DFT results

Au3SbBi2 (Cmcm) by DFT-PBEsol -> DOS within ~0.4 eV of E_F 0.417 states/eV per atom, isotropic shear modulus μ (Hill approximation) 20.41 GPa, isotropic Young's modulus in the Voigt–Reuss–Hill (VRH) scheme 57.10 GPa, Poisson's ratio ν_H in the Hill approximation 0.399, longitudinal sound velocity v_l (polycrystalline) 3.074 km/s, speed of sound (shear waves, polycrystal) 1.260 km/s
Hf2V3Fe (R-3m), neutral Hf-on-Fe antisite, 24-atom cell, from the pure elements by optB88-vdW (remark: doubtful: it includes the strain energy of another functional's geometry) -> ΔE_f 2.30 eV
chalcopyrite AgAlS2 (I-42d), Mo substituting for Ag, 1 in 8 by DFT-PBEsol -> net magnetic moment of the simulation cell (spin only) 5 μB, maximum local spin moment 2.921 μB
Ba3As (R-3m), (11-20) surface, 9.2 Å film by MS-PBEl -> DOS within ~0.2 eV of E_F 1.106 states/eV per atom
ScCo6Ge6 (P6/mmm), (10-11)-oriented surface, film thickness 3.8 Å by HISS (remark: doubtful: it includes the strain energy of another functional's geometry) -> E_surf 1.88 J m-2
NiAgAl2 (P4/mmm) by TM -> DOS within ~0.2 eV of E_F 0.249 states/eV per atom, average v_F 9.172 10⁵ m/s
MoRu4Co (P-6m2), (11-20)-oriented surface, film thickness 5.4 Å by r²SCAN+rVV10 -> magnetization M 0.63 μB/atom
MgPdAu6 (I4/mmm), (100)-oriented surface, film thickness 10.0 Å by BEEF-vdW (remark: doubtful) -> DOS within ~0.2 eV of E_F 0.334 states/eV per atom
Hg3In2GaTe3I3 (P31m) by r²SCAN+D3(BJ) -> CBM effective mass 0.14 m0
CsSr2SbO5 (Immm) by mBJ -> median photon energy hν for optical transitions 10.60 eV
V5W4 (I4/mmm), Mo substituting for V (8-fold site), 1 in 15 by MVS -> DOS within ~0.4 eV of E_F 0.927 states/eV per atom
InSiS3, point defect V_In⁰ in a sheet, supercell of 30 atoms by LAK (remark: doubtful) -> work function Φ 5.65 eV
SrLa3Zn2 (P4/mmm), point defect Cu_Zn, 1/8 substitution by DFT-HSE06 -> DOS spin polarization near E_F 5.34 %, maximum local spin moment 0.258 μB
Zr2TiS4Se2 (Cm), point defect Se_S⁰ (site 3 of 4), pure-element reservoirs, 36-atom supercell by rVV10 (remark: doubtful: it relaxed to a cell whose proportions differ from the given one's by over 8%) -> ΔE_f 0.60 eV
Ba2AuO2I (R-3m), (11-20)-oriented surface, film thickness 8.7 Å by DFT-r2SCAN -> calculated lowest direct band-gap energy E_dir 2.477 eV
Pt2B, (10-11) slab, thickness of about 10 Å, with substitution of the outermost Pt by Ni by DFT-HSE06 -> work function Φ 5.47 eV